Calculated properties

crystal  symmetry  case  theory  remark  density of states within about 0.4 eV of the Fermi level [states/eV per atom]  spin polarisation near the Fermi level [%]  net spin moment of the cell [μB]  largest spin moment on one atom [μB]
FeIr₃  Pm-3m, cubic  In_Fe center, 1 in 8  DFT-PBEsol  doubtful: differences from other cells or methods may come from unequal k-meshes, smearings or other settings  1.121  16.47  11.7  2.492